Computed values

[ωB97X-D3(BJ)] gaseous Ga(NH2)3, name: triamidogallium: zero-point energy = 2.069 eV
[HSE06 on r²SCAN+rVV10 geometries] substitutional F_O defect at the (010) 180° domain wall of Pca2_1 Hf0.5Zr0.5O2, tetragonal pattern preserved, polar layers aligned, layered cation ordering along c, charge state +1, defect at (0.25, 0.75, 0.25) in the nonpolar parent cell, 3-fold coordinated O site, one defect per 53 Å² of wall area (remark: not checked against measurements; uncorrected for its images' field, which can attract the wall): binding energy to the wall (positive if they attract) = -0.003 eV, size of its energy difference between the two domains = 0.013 eV
[r²SCAN+rVV10] an antiparallel bilayer of ZrSe2 midway between AbC AcB and AbC BaC stacking, at -4% biaxial strain, sites lettered from the bottom, anions in capitals (remark: not checked against measurements): energy relative to AbC AcB stacking = 12.15 meV per unit cell, interlayer spacing between the facing atomic planes = 3.225 Å
[HSE06 hybrid DFT] tetragonal GeSi3 (P-4m2, No. 115), substitutional Be on the Si site, ordered alloy, Wyckoff position 2g with 2 Si and 2 Ge neighbors at an average distance of 2.38 Å (remark: a further charge may be stable; this method missed its lab check): highest stable charge = 0.00 e, lowest stable charge = -2 e
[HSE06+D3(BJ)//r²SCAN+rVV10] Mo_4/SiO2(101) (α-cristobalite, 4.9 NH2 nm⁻²), lowest-energy structure found, unreacted with the surface (remark: the same calculation in r2SCAN+rVV10 missed its lab check; the program warned about an electronic state; the surface is metastable, as it has a lower form): binding energy per atom against isolated adatoms (positive if bound) = 1.71 eV
[DD-RSH-CAM] c-BP, F interstitial (remark: a lower state may be missing; this method missed its lab check): transition level above valence band (+1/0) = 1.14 eV, transition level below conduction band (+1/0) = 0.81 eV, transition level above valence band (0/-1) = 1.67 eV, transition level below conduction band (0/-1) = 0.28 eV
[harmonic transition-state theory on r²SCAN+rVV10//rev-vdW-DF2] the reaction IrF3* → IrF2* + F* on Si-terminated IrSi(011) (axes b < a < c) (remark: the same calculation in rev-vdW-DF2 missed its lab check on barriers; further bonds break past the saddle): log10 of the forward rate constant in s⁻¹ (200 °C) = 11.1, log10 of the forward rate constant in s⁻¹ (300 °C) = 11.5, log10 of the forward rate constant in s⁻¹ (400 °C) = 11.8, log10 of the backward rate constant in s⁻¹ (300 °C, per site at unit coverages) = 2.0
[HSE06+D3(BJ)] an O dangling bond (backed by one Al) near the interface of amorphous Al2O3 on monolayer MoS2, 0.3 Å into the amorphous Al2O3 from interface 2 (remark: one site in one model; the carrier is trapped on other atoms nearby; this method missed its lab check): isotropic Mo-95 hyperfine coupling of the atom with the most spin (charge state 0) = 13.3 MHz
[r²SCAN+rVV10//rev-vdW-DF2] reaction Rh(cod)Cp(g) → Rh(s) + 35/4 C(s) + 17/4 CH4(g), cod: 1,5-cyclooctadiene (remark: this method missed its lab check, putting depositions too far uphill): electronic reaction energy = -5.47 eV, reaction free energy with each gas at 1 bar (200 °C) = -7.75 eV, reaction free energy with each gas at 1 bar (300 °C) = -8.17 eV, reaction free energy with each gas at 1 bar (400 °C) = -8.58 eV
[r²SCAN-D4/SMD//B3LYP-D4] reaction of H2O with Si(OH)3(OSiH3) in water to give SiH3(OH) and Si(OH)4, solutes in molecular (undissociated) form, 1 M in pure water, implicit solvation only (remark: checked against only a few measurements): Gibbs energy of reaction at 25 °C = 3.9 kJ/mol
[LAK on r²SCAN geometries] amorphous InGaZnO_x (In/Ga/Zn molar ratio 2/1/2), O atom (bonded to 3 In and 1 Zn; 2.69 Å from the defect) at an O vacancy holding one H (charge -1; as H on metal; the missing O was bonded to 1 In, 1 Ga and 1 Zn; nearest metals Ga at 1.9 Å, Zn at 1.9 Å, In at 2.2 Å, In at 3.5 Å and Ga at 3.5 Å) (remark: such values missed their lab check; a learned potential made the glass; it may ionize in a larger cell; metals trap two of the electrons, and in HSE06 such forms are almost never as stable as charge +1): quadrupole coupling C_Q of ¹⁷O = 1.65 MHz
[ωB97M-V//ωB97X-D3(BJ)] pre-reaction complex of the gas-phase ligand exchange TiF4 + AlH(CH3)2 → TiHF3 + Al(CH3)2F, calculated as a singlet (remark: not checked against measurements): enthalpy at 298 K relative to the separated reactants = -56.9 kJ/mol